{"formula": "Ti6NbIn3", "sg": "P21/m", "xc": "DFT (r2SCAN)", "Ti 3d PDOS per atom integrated over occupied states": 2.9, "barycentre of the filled part of the Ti 3d band referenced to the Fermi energy [eV]": -1.23, "Nb 4d PDOS per atom integrated over occupied states": 4.5, "barycentre of the filled part of the Nb 4d band referenced to the Fermi energy [eV]": -1.38, "In 5s PDOS per atom integrated over occupied states": 1.2, "barycentre of the filled part of the In 5s band referenced to the Fermi energy [eV]": -6.10}
{"formula": "La2RhPt3Sb4", "sg": "P-4m2, tetragonal", "xc": "DFT (r2SCAN)", "La 5d PDOS per atom integrated over occupied states": 2.1, "barycentre of the filled part of the La 5d band referenced to the Fermi energy [eV]": -2.60, "La 4f PDOS per atom integrated over occupied states": 0.2, "barycentre of the filled part of the La 4f band referenced to the Fermi energy [eV]": -1.80, "Rh 4d PDOS per atom integrated over occupied states": 8.5, "barycentre of the filled part of the Rh 4d band referenced to the Fermi energy [eV]": -2.17}
{"formula": "MgTi4InC2", "sg": "P-6m2", "xc": "DFT (r2SCAN)", "Ti 3d PDOS per atom integrated over occupied states": 2.8, "barycentre of the filled part of the Ti 3d band referenced to the Fermi energy [eV]": -2.06, "In 5s PDOS per atom integrated over occupied states": 1.2, "barycentre of the filled part of the In 5s band referenced to the Fermi energy [eV]": -5.46, "In 5p PDOS per atom integrated over occupied states": 2.3, "barycentre of the filled part of the In 5p band referenced to the Fermi energy [eV]": -2.87}
{"formula": "BaAl2TeO6", "sg": "C2/c, monoclinic", "xc": "DFT (r2SCAN)", "Te 5p PDOS per atom integrated over occupied states": 1.8, "band center ε_5p − E_VBM of occupied Te states [eV]": -4.78, "O 2p PDOS per atom integrated over occupied states": 5.2, "band center ε_2p − E_VBM of occupied O states [eV]": -2.70}
{"formula": "Lu5In3O", "sg": "I4/mcm, tetragonal", "xc": "DFT (r2SCAN)", "In 5p PDOS per atom integrated over occupied states": 2.6, "barycentre of the filled part of the In 5p band referenced to the Fermi energy [eV]": -1.87, "O 2p PDOS per atom integrated over occupied states": 4.8, "barycentre of the filled part of the O 2p band referenced to the Fermi energy [eV]": -6.25}
{"formula": "C11H16Cl2HgN4", "sg": "P-1", "xc": "r2SCAN+rVV10", "N 2p PDOS per atom integrated over occupied states": 3.2, "band center ε_2p − E_VBM of occupied N states [eV]": -4.42, "H 1s PDOS per atom integrated over occupied states": 0.7, "band center ε_1s − E_VBM of occupied H states [eV]": -4.73, "Hg 5d PDOS per atom integrated over occupied states": 10, "band center ε_5d − E_VBM of occupied Hg states [eV]": -5.07}
{"formula": "Pd3P2Se6S2", "sg": "P-3m1, trigonal", "xc": "r2SCAN+rVV10", "Pd 4d PDOS per atom integrated over occupied states": 9.0, "band center ε_4d − E_VBM of occupied Pd states [eV]": -2.10, "P 3p PDOS per atom integrated over occupied states": 2.9, "Se 4p PDOS per atom integrated over occupied states": 4.3, "band center ε_4p − E_VBM of occupied Se states [eV]": -2.98, "S 3p PDOS per atom integrated over occupied states": 4.5}
{"formula": "BiPt2Te3", "sg": "P-3m1, trigonal", "xc": "r2SCAN+rVV10", "Bi 6s PDOS per atom integrated over occupied states": 1.9, "barycentre of the filled part of the Bi 6s band referenced to the Fermi energy [eV]": -10.95, "Bi 6p PDOS per atom integrated over occupied states": 3.1, "barycentre of the filled part of the Bi 6p band referenced to the Fermi energy [eV]": -3.08, "Pt 5d PDOS per atom integrated over occupied states": 8.9, "barycentre of the filled part of the Pt 5d band referenced to the Fermi energy [eV]": -4.00}
{"formula": "BaNiIrGa", "sg": "R3m, rhombohedral", "xc": "DFT (r2SCAN)", "Ga 4s PDOS per atom integrated over occupied states": 1.4, "barycentre of the filled part of the Ga 4s band referenced to the Fermi energy [eV]": -7.02, "Ga 4p PDOS per atom integrated over occupied states": 2.6, "barycentre of the filled part of the Ga 4p band referenced to the Fermi energy [eV]": -3.25}
{"formula": "K2Mg2O3", "sg": "P2_1/c, monoclinic", "xc": "DFT (r2SCAN)", "K 3p PDOS per atom integrated over occupied states": 6.0, "band center ε_3p − E_VBM of occupied K states [eV]": -12.30, "O 2p PDOS per atom integrated over occupied states": 5.5, "band center ε_2p − E_VBM of occupied O states [eV]": -1.07}
{"formula": "Sr2DyNbO6", "sg": "P2_1/c, monoclinic", "xc": "DFT (r2SCAN)", "Dy 5d PDOS per atom integrated over occupied states": 1.3, "band center ε_5d − E_VBM of occupied Dy states [eV]": -2.15, "Nb 4d PDOS per atom integrated over occupied states": 2.5, "band center ε_4d − E_VBM of occupied Nb states [eV]": -3.09, "O 2p PDOS per atom integrated over occupied states": 5.0, "band center ε_2p − E_VBM of occupied O states [eV]": -1.49}
{"formula": "PdPt14Sn", "sg": "Amm2, orthorhombic", "xc": "DFT (r2SCAN)", "Sn 5p PDOS per atom integrated over occupied states": 2.6, "barycentre of the filled part of the Sn 5p band referenced to the Fermi energy [eV]": -5.22}
{"formula": "Ag3TcBr2F6", "sg": "C2/m", "xc": "DFT (r2SCAN)", "F 2p PDOS per atom integrated over occupied states": 5.6, "barycentre of the filled part of the F 2p band referenced to the Fermi energy [eV]": -4.50}
{"formula": "Gd5Y11O24", "sg": "P1, triclinic", "xc": "DFT (r2SCAN)", "O 2p PDOS per atom integrated over occupied states": 4.9, "band center ε_2p − E_VBM of occupied O states [eV]": -1.50}
{"formula": "Cs3Rb2NaBr6", "sg": "C2/m, monoclinic", "xc": "r2SCAN+rVV10", "Cs 5p PDOS per atom integrated over occupied states": 6.0, "band center ε_5p − E_VBM of occupied Cs states [eV]": -6.43, "Rb 4p PDOS per atom integrated over occupied states": 6.0, "band center ε_4p − E_VBM of occupied Rb states [eV]": -8.70, "Br 4p PDOS per atom integrated over occupied states": 5.8, "band center ε_4p − E_VBM of occupied Br states [eV]": -0.41}
{"formula": "C6H2CdN2O4", "sg": "P2_1/c, monoclinic", "xc": "r2SCAN+rVV10", "Cd 4d PDOS per atom integrated over occupied states": 10, "band center ε_4d − E_VBM of occupied Cd states [eV]": -6.09, "C 2p PDOS per atom integrated over occupied states": 2.3, "band center ε_2p − E_VBM of occupied C states [eV]": -5.58, "O 2p PDOS per atom integrated over occupied states": 4.8, "band center ε_2p − E_VBM of occupied O states [eV]": -2.88}
{"formula": "Hf3CuGa3", "sg": "C2/m, monoclinic", "xc": "DFT (r2SCAN)", "Ga 4p PDOS per atom integrated over occupied states": 2.5, "barycentre of the filled part of the Ga 4p band referenced to the Fermi energy [eV]": -2.85}
{"formula": "Sc8Sb3PTe4", "sg": "R-3m, rhombohedral", "xc": "DFT (r2SCAN)", "Sc 3d PDOS per atom integrated over occupied states": 1.9, "barycentre of the filled part of the Sc 3d band referenced to the Fermi energy [eV]": -2.73, "Sb 5s PDOS per atom integrated over occupied states": 1.6, "barycentre of the filled part of the Sb 5s band referenced to the Fermi energy [eV]": -10.00, "Sb 5p PDOS per atom integrated over occupied states": 4.0, "barycentre of the filled part of the Sb 5p band referenced to the Fermi energy [eV]": -3.08}
{"formula": "Ba2Sr4Sb3O2", "sg": "I4/mmm", "xc": "r2SCAN+rVV10", "Ba 5p PDOS per atom integrated over occupied states": 5.9, "barycentre of the filled part of the Ba 5p band referenced to the Fermi energy [eV]": -12.56, "Sb 5s PDOS per atom integrated over occupied states": 1.8, "barycentre of the filled part of the Sb 5s band referenced to the Fermi energy [eV]": -7.68, "Sb 5p PDOS per atom integrated over occupied states": 4.8, "barycentre of the filled part of the Sb 5p band referenced to the Fermi energy [eV]": -0.70}
{"formula": "Y2AgGa3", "sg": "Cm", "xc": "DFT (r2SCAN)", "Ga 4p PDOS per atom integrated over occupied states": 2.4, "barycentre of the filled part of the Ga 4p band referenced to the Fermi energy [eV]": -2.75}
{"formula": "Sc3Ru2Zn", "sg": "P4/mmm, tetragonal", "xc": "DFT (r2SCAN)", "Sc 3d PDOS per atom integrated over occupied states": 1.9, "barycentre of the filled part of the Sc 3d band referenced to the Fermi energy [eV]": -1.82, "Ru 4d PDOS per atom integrated over occupied states": 7.6, "barycentre of the filled part of the Ru 4d band referenced to the Fermi energy [eV]": -1.89, "Zn 3d PDOS per atom integrated over occupied states": 9.9, "barycentre of the filled part of the Zn 3d band referenced to the Fermi energy [eV]": -7.23}
{"formula": "GeTeSe", "sg": "P1, triclinic", "xc": "r2SCAN+rVV10", "Ge 4s PDOS per atom integrated over occupied states": 1.4, "band center ε_4s − E_VBM of occupied Ge states [eV]": -9.72, "Ge 4p PDOS per atom integrated over occupied states": 2.4, "Te 5s PDOS per atom integrated over occupied states": 1.8, "band center ε_5s − E_VBM of occupied Te states [eV]": -11.11, "Te 5p PDOS per atom integrated over occupied states": 4.1}
{"formula": "La2Au2Bi", "sg": "P4/mbm, tetragonal", "xc": "r2SCAN+rVV10", "Bi 6s PDOS per atom integrated over occupied states": 1.7, "barycentre of the filled part of the Bi 6s band referenced to the Fermi energy [eV]": -11.03, "Bi 6p PDOS per atom integrated over occupied states": 3.6, "barycentre of the filled part of the Bi 6p band referenced to the Fermi energy [eV]": -2.50}
{"formula": "La3Ru2Ge7", "sg": "Cmmm", "xc": "DFT (r2SCAN)", "Ge 4s PDOS per atom integrated over occupied states": 1.4, "barycentre of the filled part of the Ge 4s band referenced to the Fermi energy [eV]": -8.45, "Ge 4p PDOS per atom integrated over occupied states": 2.6, "barycentre of the filled part of the Ge 4p band referenced to the Fermi energy [eV]": -2.78}